Computed values

1. pristine anatase TiO₂(101), surface Ti atom (bonded to 4 O, and to F of the adsorbate; 0.8 Å below the adsorbate-free surface's top heavy atom) beside reacted MoF6 (split into F5Mo (on O and Ti) and F (on Ti)), coverage 0.86 × 10¹⁴ cm⁻²: r²SCAN ΔSCF on r²SCAN+rVV10 geometries (remark: its lab check passed, but had no case like this; other products may be lower; less sure, as electrons probably drifted into a level that the hole pulls down; less sure for a transition metal in a compound) Ti 2p3/2 binding energy shift relative to the substrate peak 0.15 eV, final-state (screening) contribution to the Ti 2p3/2 binding energy shift from the substrate line 0.38 eV